{"compound": "bare tetragonal SrTiO3(001), TiO2-ended", "system": "ordered monolayer of the phosphonic acid C10H6F17O3P (R-PO(OH)2 → RPO3H* + H*, R = 1H,1H,2H,2H-perfluorodecyl, H* on a surface anion)", "method": "rev-vdW-DF2", "remark": "this kind of calculation missed its lab check", "surface density that minimises the energy per adsorbed molecule (1.65, 2.2 and 3.3 compared) [molecules/nm²]": 1.65}
{"compound": "a-SiO2 (1 OH per 6 Si, Si36O75H6 supercell)", "system": "reaction Si-OH + HBr → Si-Br + H2O of one molecule with one Si-OH bond, at a 1.61 Å scissile bond chosen as representative, where the attacked silicon has 4 O ligands and the leaving oxygen binds 1 H and 1 Si at 121° to the bond", "method": "transition-state theory on r2SCAN+rVV10", "remark": "not checked against measurements; the glass is a bond-switching model; may be several orders of magnitude too high; the highest of 2 saddles; includes a lasting rearrangement of the glass; a higher saddle may lie on the way; no tunnelling or back reaction", "base-10 logarithm of the per-bond reaction rate in s⁻¹ under equilibrium with the gas phase (p = 1 bar, T = 25 °C)": -13.7}
{"compound": "the reaction CH3CH2OH* → CH3CHOH* + H* on Rh(111) precovered with 1.3 hfac per nm²", "system": "1.57 nm² cell, hfac: hexafluoroacetylacetonate", "method": "RPBE//rev-vdW-DF2", "remark": "the clean surface's cell may differ in width", "ETS(covered) − ETS(clean), both relative to the gas phase [eV]": -0.14}
{"compound": "β-Ga2O3", "space_group": "C2/m", "system": "Zn on Ga's site next to Zn on Ga's site, charge -1, spin 1/2, on the Ga site with 4 O at a mean 1.84 Å and the Ga site with 4 O at a mean 1.84 Å, about Cs symmetry, nucleus: Ga with 4 O at 1.83 to 1.86 Å, 3.28 Å from the atom with the most spin, mean of 2 alike", "method": "DD-PBE0 on HSE06 geometries", "remark": "the isotropic part lacks core polarization", "⁶⁹Ga isotropic hyperfine coupling [MHz]": -11.3, "dipolar hyperfine coupling T(⁶⁹Ga) (A∥ = A_iso + 2T) [MHz]": 0.48}
{"compound": "diamond cubic silicon", "space_group": "#227", "system": "Sn_Si–Cu_i center, total magnetization (μB): 0 for q = +1, 1 for q = 0", "method": "HISS", "remark": "depends on the cell's size; from an extrapolated curve; such barriers missed their lab check, and real ones can be far lower", "height of the crossing point above the initial-state minimum in the configuration coordinate diagram, electron capture at q = +1 [eV]": 0.17}
{"compound": "oxygen-vacancy–fluorine complex near the interface of m-HfO2(001) grown on a-SiO2", "system": "within monoclinic HfO2, 5.9 Å away from interface no. 1", "method": "HISS", "remark": "one site in one model; shallow levels aren't counted", "favoured charge state with the Fermi level at the valence band edge of monoclinic HfO2 [e]": 1, "stable charge with the Fermi level at the CBM of monoclinic HfO2 [e]": -1}
{"compound": "amorphous indium-zinc oxide (1:1 In:Zn)", "system": "In atom (bonded to 5 O at 2.09 to 2.32 Å), melt-quench model no. 5, without defects", "method": "LAK on r2SCAN geometries", "remark": "such values missed their lab check, which had only other elements; a learned potential made the glass", "¹¹⁵In NMR quadrupolar coupling parameter C_Q [MHz]": -202}
{"compound": "amorphous HfO2 between TaN(001) electrodes with 4.8 more O per nm²", "system": "added Si atom (bonded to 4 O at 1.60 to 1.68 Å; 3.0 Å into the amorphous HfO2 from the electrode's outer plane) at Si on Hf's site (3.0 Å into the amorphous HfO2 from the electrode's outer plane) in a stack", "method": "PBEsol ΔSCF on r2SCAN geometries", "remark": "atoms' shifts narrowly missed their lab check; one small model of the interface; the stack has a lower, rebuilt form; includes a wider rearrangement of the stack; the oxide's binding energies are probably too high", "Si 2p XPS peak position in binding energy (EF = 0, calibrated to one measured peak) [eV]": 102.79}
{"compound": "polar orthorhombic (Pca21) ZrO2 with Lu on 6.25% of the cation sites and compensating vacancies on 1.56% of the O sites", "system": "(111) film at +2% biaxial strain, one quasi-random Zr30Lu2O63 cell, uniform polarization reversal with oxygen crossing the cation planes, through Pbcm", "method": "r2SCAN+rVV10", "V/N_cation at the transition state [Å3]": 34.31, "calculated bandgap (at the transition state) [eV]": 3.5}
{"compound": "transition state of the gas-phase protolysis Pt(MeCp)(CH3)2I + HI → Pt(MeCp)(CH3)I2 + CH4", "system": "step 1 of 2 along the singlet reaction coordinate", "method": "ωB97X-D3(BJ)", "r_H–C (bond formed during the reaction) [Å]": 1.39, "H–C Mayer BO (bond made in the reaction)": 0.38}
{"compound": "Ni(111) with adsorbed CF4 and no other surface species or termination layer", "system": "not dissociated, surface concentration 1.20E14 cm-2", "method": "r2SCAN+rVV10", "q_ads (Bader, net) [e]": -0.05, "ΔΦ_ads [eV]": -0.17, "absolute value of the Hirshfeld magnetic moment on the adsorbate [Bohr magnetons]": 0.00}
{"compound": "m-Hf0.5Zr0.5O2 (001) slab in vacuum (P21/c, 6 cation layers)", "system": "Hf and Zr in alternate planes, 2×1 cell, bare, doped with 1 Si for Hf per 53 Å² cell, dopants in the second cation layer at the face with the lower vacuum level before doping", "method": "one-shot HSE06 on r2SCAN+rVV10 orbitals and geometries", "remark": "not checked against measurements; the k-mesh can miss a band edge", "ionization energy of the face with the higher pre-doping vacuum level [eV]": 8.54, "ionisation potential at the surface with the lower vacuum level before doping [eV]": 8.14, "χ, face with the higher vacuum level pre-doping [eV]": 3.15, "EA of the face with the lower vacuum level before doping [eV]": 2.74, "calculated bandgap (counting any surface states) [eV]": 5.4}